Simulation summary

r²SCAN on r²SCAN+rVV10 geometries run on hydroxylated m-HfO₂(001) at a bridging OH coverage of 7.6 nm⁻², F atom (bonded to Hf of the surface; accepting an H bond from O) of reacted XeF2 (split into Xe (with no bond to the surface) and 2 × F (on Hf)), surface coverage 0.95 nm⁻² (remark: other products may be lower) finished: ground-state Bader charge of F = -0.76 e, QTAIM charge of F in the presence of the core hole, including the hole's charge = -0.01 e, ΔN_Bader of the adsorbate (core-hole state minus ground state, overestimates charge transfer) = 0.24
r²SCAN on r²SCAN+rVV10 geometries run on clean rutile SnO₂(110), F atom (in F5Mo; bonded to Mo; F-Mo 1.85 Å) of reacted MoF6 (split into F5Mo (on O and Sn) and F (on Sn)), surface coverage 0.78 nm⁻² (remark: other products may be lower) finished: ground-state Bader charge of F = -0.54 e
r²SCAN on r²SCAN+rVV10 geometries run on clean C54 TiSi₂(001) surface, F atom (bonded to Ti; one of 2 alike) of intact adsorbed TiF4, surface coverage 0.64 nm⁻² (remark: the thin slab distorts; the surface is metastable, as it has a lower form) finished: ground-state Bader charge of F = -0.66 e, QTAIM charge of F in the presence of the core hole, including the hole's charge = 0.01 e, ΔN_Bader of the adsorbate (core-hole state minus ground state, overestimates charge transfer) = 0.62
r²SCAN on r²SCAN+rVV10 geometries run on a-Si₃N₄ whose surface holds 4.3 F and 4.3 NH per nm², F atom (bonded to W; one of 6 alike) of intact adsorbed WF6, surface coverage 0.86 nm⁻² (remark: one small patch, and a learned potential made the glass; the surface is metastable, as it has a lower form; at best metastable, as a reacted form is lower; less sure, as electrons probably drifted into a level that the hole pulls down) finished: QTAIM charge of F in the presence of the core hole, including the hole's charge = 0.06 e, ΔN_Bader of the adsorbate (core-hole state minus ground state, overestimates charge transfer) = 0.24
r²SCAN on r²SCAN+rVV10 geometries run on bare W(110), F atom (bonded to 3 W of the surface) of reacted CF2 (split into CF (on W) and F (on W)), coverage 0.88 per nm² (remark: other products may be lower) finished: ground-state Bader charge of F = -0.75 e, QTAIM charge of F in the presence of the core hole, including the hole's charge = -0.09 e, ΔN_Bader of the adsorbate (core-hole state minus ground state, overestimates charge transfer) = 0.37
r²SCAN on r²SCAN+rVV10 geometries run on β-Ga₂O₃ (010) surface without adsorbates, F atom (in F5W; bonded to W, and to Ga of the surface; F-W 2.28 Å, F-surface Ga 1.84 Å) of reacted WF6 (split into F5W (on Ga and O) and F (on Ga)), surface coverage 0.73 nm⁻² (remark: the surface is metastable, as it has a lower form; other products may be lower) finished: ground-state Bader charge of F = -0.70 e, QTAIM charge of F in the presence of the core hole, including the hole's charge = 0.00 e, ΔN_Bader of the adsorbate (core-hole state minus ground state, overestimates charge transfer) = 0.29
r²SCAN on r²SCAN+rVV10 geometries run on GaN(10-10), with one F on each top Ga and one H on each top N, surface F atom (bonded to Mo of the adsorbate; 2.6 Å above the adsorbate-free surface's top heavy atom) beside reacted MoO2Cl2 (turned into Cl2FMoO2 (with F from the slab, on F and Ga)), surface coverage 1.01 nm⁻² (remark: other products may be lower) finished: ground-state Bader charge of F = -0.57 e, QTAIM charge of F in the presence of the core hole, including the hole's charge = 0.04 e
r²SCAN on r²SCAN+rVV10 geometries run on pristine TiN (100) facet, F atom (bonded to C, and to Ti of the surface) of intact adsorbed CF3, surface coverage 0.86 nm⁻² finished: ground-state Bader charge of F = -0.67 e, QTAIM charge of F in the presence of the core hole, including the hole's charge = 0.01 e, ΔN_Bader of the adsorbate (core-hole state minus ground state, overestimates charge transfer) = 0.37
r²SCAN on r²SCAN+rVV10 geometries run on hydroxylated m-ZrO₂(1̄11) at a bridging OH coverage of 4.5 nm⁻², F atom (bonded to C; one of 3 alike) of intact adsorbed CF3COOH, surface coverage 0.75 nm⁻² (remark: at best metastable, as a reacted form is lower; a bond of the surface opens) finished: ground-state Bader charge of F = -0.66 e, QTAIM charge of F in the presence of the core hole, including the hole's charge = 0.07 e, ΔN_Bader of the adsorbate (core-hole state minus ground state, overestimates charge transfer) = 0.14, spread of initial-state F 1s binding-energy shifts over like sites (maximum minus minimum) = 0.11 eV
r²SCAN on r²SCAN+rVV10 geometries run on clean wz-ZnO(101̄0) surface, F atom (in FN; bonded to N) of reacted NF3 (split into FN (on O) and 2 × F (on Zn)), surface coverage 0.75 nm⁻² (remark: other products may be lower) finished: ground-state Bader charge of F = -0.32 e